DFT (r2SCAN) predicts that the (111) face of monoclinic bismuth iridium oxide BiIrO4 (C2/c) has a work function φ of 5.96 eV.

DFT (r2SCAN) gives the (10-14) face of rhombohedral La3Rh7Pd2 intermetallic (R-3m) a work function φ of 3.29 eV.

DFT (r2SCAN) predicts that the (11-20) face of rhombohedral MgTi3Co4 intermetallic (R-3m) has a work function φ of 4.30 eV.

DFT (r2SCAN) gives the (001) face of monoclinic Zr2CO (C2/c) a work function φ of 2.44 eV.